DFT results

V2ZrSnH2 in #25 / PET-OMat-S (machine-learned potential) (remark: doubtful) / B_0 131 GPa
InGa2AlSb4 in Cm / MS2 / calculated bandgap 0.00 eV
PtPdAu6 in #123, (001) in-plane biaxial strain of -2.4% / GGA-PBE (remark: doubtful) / E_strain 5.881 meV per atom
cinnabar-type cadmium telluride in #154, keeping the HgTe lattice / GGA-PBE (remark: doubtful) / ν_H 0.299; vs measured: unstrained CdTe (F-43m): Poisson's ratio = 0.4
rorisite (CaFCl), (100) in-plane biaxial strain of +1.2% / GGA-PBE / minimum optical phonon frequency ω_min at the Γ point (imaginary modes negative) 117.8 cm^-1 / mean electronic dielectric constant ε_∞ 2.996 / orientationally averaged refractive index in the long-wavelength limit 1.731; vs measured: unstrained CaFCl (rorisite, P4/nmm): refractive index = 1.668 (at 589 nm, in the basal plane)
LuCoMnO4 in #160 / PET-OMat-S (machine-learned potential) / G_H 55.94 GPa / polycrystalline Young's modulus (Hill) 149.3 GPa / elastic constant C11 224.8 GPa / elastic constant C12 128.3 GPa / elastic constant C13 106.7 GPa / elastic constant C33 219.0 GPa
MgZn2O3 in #9, -1.5% [001] uniaxial strain / GGA-PBEsol / conduction-band effective mass 0.23 m_0
ordered Sn0.75Ge0.25O2 in #3, -1% [010] uniaxial strain / MACE-MPA-0 (machine-learned potential) / mean atomic volume 11.5 A^3/atom
CuMgAlAs2 in Pmmm / GGA-PBE / crystallographic density D_x 3.885 g/cm^3 / mean nearest-neighbour (NN) spacing 2.578 Å / unit-cell edge length a 3.699 Å / unit cell dimension b 4.362 Å / c lattice constant 7.010 Å / avg. NN distance at the Mg site (8 neighbors) 2.814 Å
Hf2ZrGeO8 in #121 / MACE-MPA-0 (machine-learned potential) / mean atomic volume 11.1 A^3/atom
HfNbRu2O8 in #12 / MACE-MPA-0 (machine-learned potential) / mean atomic volume 11.8 A^3/atom
Mn2STe in Pm, +1.5% uniaxial strain along [100], other dimensions held / HSE / maximum local spin moment 4.297 μB
RhPt in #123, (110) in-plane biaxial strain of +1.6% / MS2 / density of states within about 0.2 eV of the Fermi energy 1.627 states/eV per atom / E_strain 8.210 meV per atom / mean in-plane stress σ_∥ (positive = tensile) 5.405 GPa
FeZn13 in #12 / LDA / density of states within about 0.4 eV of the Fermi energy 0.301 states/eV per atom
gamma-silicon nitride / BLYP (remark: doubtful: it includes the strain energy of another functional's geometry) / ΔE relative to P63/m 271.5 meV per atom
Ba2ZrSnO6 in #123 / rigid-ion Morse (force field) (remark: without LO-TO splitting) / highest Γ-point phonon frequency 846 cm^-1